First-principles data

Within PBEsol0, Pb2TiSnO6 in P4mm (+1% uniaxial strain along [110]) is found to have a calculated band-gap energy of 2.94 eV.